According to PBEsol, In₂AlAsSb₂ [F222] has a volume of 24.0 Å³ per atom. According to HSE06@PBE, a 2D slab of SnBrI has a calculated smallest direct gap of 3.329 eV. According to HSEsol, ZrTiN2 [P4/mmm] has a calculated band gap of 0.00 eV. At the PBEsol level, PtSn₃P₂ [P1] shows a volume of 22.5 Å³ per atom.